DFT results

[DFT (LDA)] InGa2P2Sb (space group Cm), neutral P vacancy (next to 3 Ga and 1 In), 36-atom cell, from the pure elements (remark: doubtful: it includes the strain energy of another functional's geometry): formation energy E_f = 2.77 eV
[DFT-PBEsol] SnGe4SSe4 (space group Cm), neutral Se self-interstitial, 30-atom simulation cell: maximum host-atom displacement = 1.294 Å
[SOGGA] CaAl2Si2 (space group P6_3/mmc), Ge replacing Si, 1 out of 12 (remark: doubtful: it includes the strain energy of another functional's geometry): substitutional energy = -0.24 eV
[DFT-HSE06] Ta2PdSe6 (space group C2/m), neutral Pd vacancy, 45-atom cell, μi = μi(pure element) (remark: doubtful: it includes the strain energy of another functional's geometry): formation energy E_f = 2.69 eV